r2SCAN+rVV10 gives P replacing Al in Al4 As1 Sb3 (P-43m) (atomically ordered alloy) a number of unpaired electrons per defect of charge +2 of 0.0, a number of unpaired electrons per defect of charge +1 of 1, a number of unpaired electrons per defect of charge 0 of 0.0 and an on-site magnetic moment of P in the +1 charge state, integrated over the PAW sphere of 0.09 μB.
r2SCAN predicts that Sn replacing S in S3 Se1 Zn4 (P-43m) (atomically ordered alloy) (remark: the spin is unsure) has a number of unpaired electrons per defect of charge +4 of 0.0, a number of unpaired electrons per defect of charge +2 of 0.0, a number of unpaired electrons per defect of charge 0 of 2, a number of unpaired electrons per defect of charge -1 of 1, a number of unpaired electrons per defect of charge -2 of 0.0 and an on-site magnetic moment of Sn in the 0 charge state, integrated over the PAW sphere of 0.56 μB.
r2SCAN gives Mn replacing Ti in rhombohedral barium metatitanate a number of unpaired electrons per defect of charge +2 of 1, a number of unpaired electrons per defect of charge +1 of 2, a number of unpaired electrons per defect of charge 0 of 3, a number of unpaired electrons per defect of charge -1 of 4, a number of unpaired electrons per defect of charge -2 of 5 and an on-site magnetic moment of Mn in the +2 charge state, integrated over the PAW sphere of 1.31 μB.
r2SCAN predicts that an interstitial C atom in Al1 As8 Ga7 (F-43m) (atomically ordered alloy) (remark: the spin is unsure; a lower state may be missing) has a number of unpaired electrons per defect of charge +1 of 1, a number of unpaired electrons per defect of charge 0 of 2, a number of unpaired electrons per defect of charge -1 of 1, an on-site magnetic moment of C in the +1 charge state, integrated over the PAW sphere of 0.37 μB, an on-site magnetic moment of C in the 0 charge state, integrated over the PAW sphere of 0.43 μB and an on-site magnetic moment of C in the -1 charge state, integrated over the PAW sphere of 0.37 μB.